formula; symmetry; system; functional; remark; ¹⁷O A-tensor eigenvalue of smallest magnitude [MHz]; ¹⁷O principal hyperfine coupling constant (middle by magnitude) [MHz]; principal component of A(¹⁷O) with the largest absolute value [MHz]; core-polarisation term of the isotropic ¹⁷O HFCC [MHz]
monoclinic HfO2; P21/c; Sc on Hf's site next to W on Hf's site, charge -1, spin 1, about C1 symmetry, nucleus: O with 1 W at 1.99 Å, 1 Hf at 2.03 Å and 1 Sc at 2.17 Å, 1.99 Å from the atom with the most spin; hybrid DFT (HSE06); -; 1.09; 4.37; -5.43; 1.64
monoclinic ZrO2; P21/c; Nb on Zr's site next to Sc on Zr's site, charge +1, spin 1/2, about C1 symmetry, nucleus: O with 3 Zr at 2.04 to 2.18 Å, 2.87 Å from the atom with the most spin; hybrid DFT (HSE06); a lower, rearranged state exists; 0.48; 0.86; -16.4; 4.74